Computed values

Within PBEsol+D3(BJ), rhombohedral Sr2BiSbO6 in R3 (remark: doubtful: the cell and its end members may not have kept one structure) is found to have an energy of mixing from SrBiO3 and SrSbO3 in the R3 structure of -124.1 meV/atom.